Computed values

compound, case, functional, remark, (+1/0) charge transition level above the VBM of 4H-SiC [eV]
three-coordinate As bonded to three C atoms in place of a dangling-bond Si near the boundary between SiO2 and the ±(0001) faces of 4H-SiC, 0.8 Å into the 4H-SiC from its (0001) silicon-face interface with SiO2 (interface 1), DFT (r2SCAN), one site in one model; the same calculation in HSE06 missed its lab check, 0.03